PET-OMAD-S (machine-learned potential) gives CaAuBi2 in No. 139 (remark: without LO-TO splitting) a highest optical phonon frequency at Γ of 166 1/cm.
PET-OMat-S (machine-learned potential) gives Mn4FePtNi4 in No. 83 (remark: without LO-TO splitting) a highest optical phonon frequency at Γ of 268 1/cm.
PBEsol predicts that Ti5VGa6 in No. 71 (remark: without LO-TO splitting) has a highest optical phonon frequency at Γ of 295 1/cm.
MACE-MPA-0 (machine-learned potential) predicts that Zn2SnSiN4 in No. 31 (remark: without LO-TO splitting) has a highest optical phonon frequency at Γ of 744 1/cm.
Stillinger-Weber (force field) gives Cd2Zn3STe4 in R3m (remark: without LO-TO splitting) a highest optical phonon frequency at Γ of 387 1/cm.
MACE-MPA-0 (machine-learned potential) predicts that Sr3Au2Ga4 in No. 12 (remark: without LO-TO splitting) has a highest optical phonon frequency at Γ of 153 1/cm.
PET-OMAD-S (machine-learned potential) predicts that Ru6Pt in No. 12 (remark: without LO-TO splitting) has a highest optical phonon frequency at Γ of 216 1/cm.
MEAM (force field) predicts that Co2Ni3Al2 in No. 12 (remark: without LO-TO splitting) has a highest optical phonon frequency at Γ of 439 1/cm.
SevenNet-0 (machine-learned potential) predicts that Ta3Ni2 in No. 139 (remark: without LO-TO splitting) has a highest optical phonon frequency at Γ of 198 1/cm.
PBEsol predicts that ScFeSi in P4/nmm (remark: without LO-TO splitting) has a highest optical phonon frequency at Γ of 411 1/cm.
rVV10 predicts that TaMoS2Te2 in Pm (remark: without LO-TO splitting) has a highest optical phonon frequency at Γ of 337 1/cm.
PET-OMat-S (machine-learned potential) gives LaScNiS3 in P21/m (remark: without LO-TO splitting) a highest optical phonon frequency at Γ of 328 1/cm.
PET-OMAD-S (machine-learned potential) gives AgCuSn in No. 139 (remark: without LO-TO splitting) a highest optical phonon frequency at Γ of 182 1/cm.
PBEsol gives Sc2TeS in No. 160 (remark: without LO-TO splitting) a highest optical phonon frequency at Γ of 348 1/cm.
PBEsol gives BeCd2O3 in No. 36 (remark: without LO-TO splitting) a highest optical phonon frequency at Γ of 737 1/cm.
rev-vdW-DF2 predicts that Lu2S2Te in No. 71 (remark: without LO-TO splitting) has a highest optical phonon frequency at Γ of 320 1/cm.
PET-OMAD-S (machine-learned potential) gives Pd7CuAs2 in No. 139 (remark: without LO-TO splitting) a highest optical phonon frequency at Γ of 242 1/cm.
PBEsol gives Sc2Ni6Si in No. 164 (remark: without LO-TO splitting) a highest optical phonon frequency at Γ of 465 1/cm.
PBEsol gives Hf2AlB6 in No. 191 (remark: without LO-TO splitting) a highest optical phonon frequency at Γ of 892 1/cm.
PET-OMat-S (machine-learned potential) predicts that Ir2CoPt in No. 99 (remark: without LO-TO splitting) has a highest optical phonon frequency at Γ of 231 1/cm.
MACE-MPA-0 (machine-learned potential) predicts that Pd4Cu3In2 in No. 12 (remark: without LO-TO splitting) has a highest optical phonon frequency at Γ of 183 1/cm.
rVV10 predicts that GaAlSeS in No. 156 (remark: without LO-TO splitting) has a highest optical phonon frequency at Γ of 409 1/cm.
MACE-MPA-0 (machine-learned potential) predicts that Fe4IrAl5 in No. 123 (remark: without LO-TO splitting) has a highest optical phonon frequency at Γ of 330 1/cm.
MACE-MPA-0 (machine-learned potential) predicts that BaOsCoO6 in No. 149 (remark: without LO-TO splitting) has a highest optical phonon frequency at Γ of 678 1/cm.